{"compound": "Cd1 Mg3 S1 Te3", "space_group": "R3m", "system": "at the lattice parameters of Mg3ZnSTe3", "method": "DFT-HSE06", "computed minimum direct band gap [eV]": 2.623}